* orthorhombic NaTaO3 (space group Pnma): DFT-PBEsol distance from sodium to the furthest atom in its first coordination sphere 2.728 Å
* Pt4NaKSe3S3 (space group Cm), +1.6% biaxial strain in the (001) plane: DFT-PBE distance from sodium to the furthest atom in its first coordination sphere 3.152 Å, strain along the (001) plane normal -1.646 %
* NaNiO2 (sodium nickel dioxide) (space group P2_1/c), +3% biaxial strain in the (001) plane: DFT-PBEsol distance from sodium to the furthest atom in its first coordination sphere 2.483 Å, strain along the (001) plane normal -2.261 %
* Na3SbAs2Cl2 (space group Fmm2), at 6 GPa: DFT-PBEsol distance from sodium to the furthest atom in its first coordination sphere 3.244 Å, volumetric strain -14.46 %
* NaFeO2 (space group C2/m), +1% biaxial strain in the (100) plane: DFT-PBE distance from sodium to the furthest atom in its first coordination sphere 2.428 Å, strain along the (100) plane normal -0.692 %
* NaMnO2 (sodium manganese(III) oxide) (space group P-1), -3.6% biaxial strain in the (001) plane: DFT-PBEsol distance from sodium to the furthest atom in its first coordination sphere 2.365 Å, strain along the (001) plane normal 2.064 %
* InNa5Se2S2 (space group P2_1), +0.5% uniaxial strain along [001]: DFT-PBEsol distance from sodium to the furthest atom in its first coordination sphere 3.719 Å, average strain perpendicular to the loading direction -0.206 %
* Na2Si2Se5 (space group Cmcm): DFT-PBEsol distance from sodium to the furthest atom in its first coordination sphere 3.143 Å
* Na2Bi2S3Se (space group Imm2), -3.6% uniaxial strain along [010]: DFT-PBE distance from sodium to the furthest atom in its first coordination sphere 3.287 Å, average strain perpendicular to the loading direction 0.835 %
* NaSi2N3 (space group Cmc21): DFT-PBEsol distance from sodium to the furthest atom in its first coordination sphere 2.593 Å
* LiNa5S6 (space group Amm2), at 1 GPa: DFT-PBE distance from sodium to the furthest atom in its first coordination sphere 2.927 Å, volumetric strain -3.404 %
* CoNaCl3 (space group Cmcm): DFT-PBEsol distance from sodium to the furthest atom in its first coordination sphere 3.073 Å
* NaKH2Te2 (space group Pm), +1.2% uniaxial strain along [010]: DFT-PBE distance from sodium to the furthest atom in its first coordination sphere 3.970 Å, average strain perpendicular to the loading direction -0.229 %
* Bi3AgNa2S6 (space group C2/m), +1% biaxial strain in the (001) plane: DFT-PBE distance from sodium to the furthest atom in its first coordination sphere 2.978 Å, strain along the (001) plane normal -1.138 %
* monoclinic caustic soda, +3% uniaxial strain along [010]: DFT-PBEsol distance from sodium to the furthest atom in its first coordination sphere 2.796 Å, average strain perpendicular to the loading direction -0.617 %
* SnTi3Na8O12 (space group C2), at 2 GPa: DFT-PBEsol distance from sodium to the furthest atom in its first coordination sphere 2.535 Å, volumetric strain -1.986 %